First-principles data

With r2SCAN on r2SCAN+rVV10 geometries, we obtain for an F atom (bonded to Ga) of intact adsorbed GaF3 on (101) surface of α-cristobalite SiO2 with a single-silanol density of 4.9 nm⁻² (adsorption density 0.61 nm⁻²) a Bader charge of F (ground state) of -0.70 e, a Bader charge of F (with the core hole, counting its charge) of 0.06 e and an adsorbate's gain of Bader electrons with the core hole (which overstates the charge transfer) of 0.10.